Mg2PbCl6 (P-31m, no. 162) / PET-MAD-S 1.6 (machine-learned potential) / average volume per atom: 25.3 Å³/atom
LiHf2Cl6 (P-31m, no. 162) / DFT-HSE06 / mean density of states in a window of roughly ±0.2 eV centred on E_F: 0.561 states/eV per atom
Mg2SiO4 (P-3m1, no. 164) / DFT-PBEsol / median of the energy distribution of optical transitions: 11.81 eV
In2Al3AsP4 (R3m, no. 160), +1.6% (0001) biaxial strain, out-of-plane dimension fixed / DFT-HSE06 / calculated min. direct gap: 1.779 eV / m_h* (harmonic average over directions): 0.283 m₀ / strain energy: 6.728 meV/atom / mean biaxial stress (tension positive): 2.836 GPa
Hf7Mo (P4/mmm, no. 123) / DFT (LDA) / mean density of states in a window of roughly ±0.2 eV centred on E_F: 1.437 states/eV per atom
AuBiTe (C2/c, no. 15) / optB88-vdW (remark: doubtful: the gap is so narrow that the bands may be inverted) / m_h* (harmonic average over directions): 0.312 m₀
Cu4Si (I4/m, no. 87), +1% [110] uniaxial strain, lateral dimensions fixed / DFT (LDA) / mean density of states in a window of roughly ±0.2 eV centred on E_F: 0.255 states/eV per atom
Ti2SnS6 (P-3m1) / rev-vdW-DF2 / enthalpy of formation: -1.12 eV per atom
Bi2CN2O2 (P-3m1, no. 164), +2.4% biaxial strain parallel to (10-10) / DD-PBE0 / calculated min. direct gap: 3.196 eV
TiCo2B4 (Immm) / PET-OMat-S (machine-learned potential) / compression modulus: 269 GPa
HfTi2Cr2N5 (R3m), +1.6% biaxial strain in the (0001) plane / DFT-r2SCAN / lattice parameter a: 3.091 Å / cell length c: 36.11 Å / crystallographic density D_x: 7.472 g/cm3 / average nearest-neighbor distance: 2.134 Å / minimum distance from Hf to its nearest neighbors: 2.205 Å / first-shell Hf bond distance (max.): 2.208 Å
Co5Pd4Ni (P3m1, no. 156), uniaxially strained by +2% along [1-100] / DFT-PBEsol / highest spin magnetic moment among all atomic sites: 1.921 μB / uniaxial stress σ (positive in tension): 4.793 GPa
BSiSbN4 (R3, no. 146) / HSE06+BSE / E_b (lowest direct exciton): 0.853 eV / lowest bright exciton energy: 3.422 eV / n_BSE(589 nm): 2.074
B5PAs2Sb2 (Imm2, no. 44) / MS2 / enthalpy of formation: 0.07 eV per atom
Co3Cu5 (P4/mmm, no. 123) / TASK / mean density of states in a window of roughly ±0.2 eV centred on E_F: 0.588 states/eV per atom / electron spin polarization in an energy window around E_F: -56.56 % / highest spin magnetic moment among all atomic sites: 1.948 μB
K2SiAsP (Ima2, no. 46), uniaxially strained by -2.4% along [001] / DFT-r2SCAN / average volume per atom: 28.0 Å³/atom